DFT results

crystal; space group; method; magnetic moment [μB/atom]
Li8Fe3Pd9; Pmmm; r2SCAN meta-GGA; 0.6
TlAuBr3; C2/m; r2SCAN+rVV10; 0.0
K4HfSe4; P-43m; HSE06 hybrid DFT; 0.0
PbBiCu4FeS6; Pmc2_1; r2SCAN meta-GGA; 0.0